With DFT (PBEsol), we obtain for a neutral boron-on-aluminum antisite in Al1 B8 Mg3 [P6/mmm, hexagonal] (48-atom simulation cell) a density of states within about 0.4 eV of the Fermi level of 0.203 states/eV per atom.

Calculations on molybdenum on the iron site (next to 3 Fe, 3 Ga and 6 Mn) in Fe5 Ga2 Mn5 [C2/m, monoclinic] (20% Mo substitution) with TASK (remark: doubtful) yield a density of states within about 0.4 eV of the Fermi level of 0.654 states/eV per atom, a spin polarisation near the Fermi level of -28.75 %, a net spin moment of the cell of 25.42 μB and a largest spin moment on one atom of 3.377 μB.

Calculations on hafnium on the lanthanum site in Ag1 Ga1 La4 [P4/mcc, tetragonal] (1/16 substitution) with optB88-vdW yield a density of states within about 0.4 eV of the Fermi level of 1.329 states/eV per atom.

With HSE06 hybrid DFT, we obtain for Cr4 Mo1 Nb1 [F-43m, cubic] a density of states within about 0.4 eV of the Fermi level of 0.886 states/eV per atom.

Calculations on magnesium on the niobium site (5-fold site) in gamma-Nb4N3 [I4/mmm, tetragonal] (12.5% Mg substitution) with HSE06 hybrid DFT yield a density of states within about 0.4 eV of the Fermi level of 0.265 states/eV per atom.

With SOGGA, we obtain for cobalt on the germanium site in Ge2 Ta1 [P3212, trigonal] (1/18 substitution) a density of states within about 0.4 eV of the Fermi level of 0.405 states/eV per atom, a spin polarisation near the Fermi level of -16.25 %, a net spin moment of the cell of 1.179 μB and a largest spin moment on one atom of 1.041 μB.

Calculations on a neutral palladium-on-scandium antisite (4-fold site) in Pd1 Sc6 Si2 [P31m, trigonal] (27-atom simulation cell) with DFT-LDA yield a density of states within about 0.4 eV of the Fermi level of 1.156 states/eV per atom.

Calculations on Ga substituting for Pt (next to 5 S and 1 Se) in Pt4S3Se3Te2 [P1] (1 in 8) with rVV10 yield a density of states within about 0.4 eV of the Fermi level of 0.297 states/eV per atom.

With r2SCAN+rVV10, we obtain for Ge2 Ni4 Sc3 Si2 [Immm, orthorhombic] a density of states within about 0.4 eV of the Fermi level of 0.471 states/eV per atom.

Calculations on a neutral indium-on-nickel antisite in In2 La2 Ni1 Pt3 [P3m1, trigonal] (32-atom simulation cell) with DFT (PBEsol) yield a density of states within about 0.4 eV of the Fermi level of 0.542 states/eV per atom.

With DFT (PBEsol), we obtain for Hf substituting for Sc in ScTiMn4 [F-43m] (1 in 4) a density of states within about 0.4 eV of the Fermi level of 1.209 states/eV per atom, a spin polarisation near the Fermi level of 20.13 %, a net spin moment of the cell of 6.985 μB and a largest spin moment on one atom of 0.521 μB.

With HSE06 hybrid DFT, we obtain for niobium on the tantalum site in Mo1 Ta1 W2 [P4/mmm, tetragonal] (1/8 substitution) a density of states within about 0.4 eV of the Fermi level of 0.347 states/eV per atom.

With HISS, we obtain for C1 Si4 Sn3 [Cm, monoclinic] (remark: doubtful) a density of states within about 0.4 eV of the Fermi level of 0.228 states/eV per atom.

With r2SCAN+rVV10, we obtain for Ag1 Mg1 Sr1 [Fmmm, orthorhombic] a density of states within about 0.4 eV of the Fermi level of 0.571 states/eV per atom.

Calculations on gold on the nickel site in Ag3 Cu2 Ni1 Sn2 [P-4m2, tetragonal] (1/4 substitution) with HSE06 hybrid DFT yield a density of states within about 0.4 eV of the Fermi level of 0.257 states/eV per atom.

With HSE06 hybrid DFT, we obtain for antimony on the iridium site in Al3 Ir1 [P63/mmc, hexagonal] (5.56% Sb substitution) a density of states within about 0.4 eV of the Fermi level of 0.192 states/eV per atom.

With r2SCAN meta-GGA, we obtain for Au1 Ca2 Pt1 [Amm2, orthorhombic] a density of states within about 0.4 eV of the Fermi level of 0.362 states/eV per atom.

With optB88-vdW, we obtain for indium on the zinc site (9-fold site) in Pt2 Sn2 Zn3 [P63/mmc, hexagonal] (1/18 substitution) a density of states within about 0.4 eV of the Fermi level of 0.273 states/eV per atom.

With r2SCAN meta-GGA, we obtain for Mo1 Se4 Ta2 Te2 [P3m1, trigonal] a density of states within about 0.4 eV of the Fermi level of 0.566 states/eV per atom.

With mBEEF, we obtain for Mo3 Re1 Se8 [Imm2, orthorhombic] a density of states within about 0.4 eV of the Fermi level of 0.232 states/eV per atom.

Calculations on PdCoO2 delafossite with DFT (PBEsol) yield a density of states within about 0.4 eV of the Fermi level of 0.314 states/eV per atom.

Calculations on sulfur on the tellurium site in rock-salt GaTe (1/27 substitution) with r2SCAN meta-GGA (remark: doubtful) yield a density of states within about 0.4 eV of the Fermi level of 0.439 states/eV per atom.

With vdW-DF, we obtain for a neutral aluminum-on-iridium antisite in Al3 Ir2 Rh1 [P4/mmm, tetragonal] (24-atom simulation cell) a density of states within about 0.4 eV of the Fermi level of 0.353 states/eV per atom.

Calculations on S8 Sn1 Ta1 W2 [Cm, monoclinic] with mBEEF yield a density of states within about 0.4 eV of the Fermi level of 0.258 states/eV per atom.

Calculations on oxygen on the carbon site in C2 La3 N3 Rh2 [I4/mmm, tetragonal] (1/10 substitution) with r2SCAN meta-GGA yield a density of states within about 0.4 eV of the Fermi level of 0.266 states/eV per atom.

Calculations on a neutral antimony-on-indium antisite (site 1 of 2) in Bi1 In2 Sb3 Te9 [P1, triclinic] (30-atom simulation cell) with HSE06+D3(BJ) yield a density of states within about 0.4 eV of the Fermi level of 0.122 states/eV per atom.

With HSE06 hybrid DFT, we obtain for Al1 Ni2 P1 [P21/c, monoclinic] a density of states within about 0.4 eV of the Fermi level of 0.216 states/eV per atom.

Calculations on a neutral vacant nickel site (6-fold site) in Nb1 Ni5 [F-43m, cubic] (24-atom simulation cell) with r2SCAN meta-GGA yield a density of states within about 0.4 eV of the Fermi level of 1.044 states/eV per atom.

With HISS, we obtain for a neutral vacant iridium site (4-fold site) in Ir3 La2 Mn1 Si4 [P-4m2, tetragonal] (30-atom simulation cell) a density of states within about 0.4 eV of the Fermi level of 0.400 states/eV per atom, a spin polarisation near the Fermi level of 1.91 %, a net spin moment of the cell of 11.8 μB and a largest spin moment on one atom of 4.251 μB.

With r2SCAN+D3(BJ), we obtain for a neutral vacant tantalum site in S2 Se2 Sn1 Ta1 [P-3m1, trigonal] (24-atom simulation cell) a density of states within about 0.4 eV of the Fermi level of 0.256 states/eV per atom.

Calculations on iodine on the selenium site in 2H-NbSe2 [P63/mmc, hexagonal] (1/16 substitution) with HSE06+D3(BJ) (remark: doubtful: the cells may differ in a second way, such as a distortion that only some of them made, so their differences needn't come from the stated change) yield a density of states within about 0.4 eV of the Fermi level of 0.412 states/eV per atom.

Calculations on Ge substituting for Ga (site 4 of 9) in Ir2Ga9 [Pc] (1 in 36) with DFT (PBEsol) yield a density of states within about 0.4 eV of the Fermi level of 0.229 states/eV per atom.